First-principles data

indium gallium zinc oxide [P2/m], (Sn_Ga + F_i) complex, Ga and Zn ordered in rows, charge +1, spin 1/2, about Cs symmetry, nucleus: F with 2 Zn at 1.95 Å and 1 Sn at 2.07 Å, part of the defect, 2.29 Å from the atom with the most spin | DD-PBE0 on HSE06 geometries | Fermi contact hyperfine constant for ¹⁹F: 103 MHz | ¹⁹F axial hyperfine parameter (A∥ − a_iso)/2: 44.0 MHz | integrated spin magnetization in the atom's Voronoi volume: 0.021 electrons
quartz (silicon(IV) oxide) [P3221], B_Si defect, charge -1, atom: O with 1 B at 1.47 Å and 1 Si at 1.58 Å, 1.5 Å from the defect | HSE06 ΔSCF on r2SCAN geometries (remark: such values missed their lab check) | O 1s XPS chemical shift relative to the defect-free host: -2.15 eV
a free-standing (210) film of 8 cation layers cut from antipolar orthorhombic (Pbca) HfO2, indexed on a 10.0 × 5.2 × 5.0 Å cell, bare | LDA on r2SCAN+rVV10 geometries (remark: not checked against measurements) | surface energy (mean of both faces): 1.86 J m-2 | E − E(bulk monoclinic P21/c): 556.6 meV per cation | E_rel of the parent crystal (reference: bulk monoclinic P21/c): 28.9 meV per cation | absolute difference in E_vac between the top and bottom surfaces: 0.00 eV
monoclinic zirconium(IV) oxide [P21/c], (V_O + V_Zr) complex, charge -1, spin 1/2, on the O site with 3 Zr at a mean 2.09 Å, about C1 symmetry, nucleus: Zr with 7 O at 2.05 to 2.27 Å, 4.63 Å from the atom with the most spin | HSE06 (remark: this charge is never the stable one; the isotropic part is numerically unsure by about 3 MHz; the isotropic part lacks core polarization) | ⁹¹Zr isotropic hyperfine coupling constant: -2.25 MHz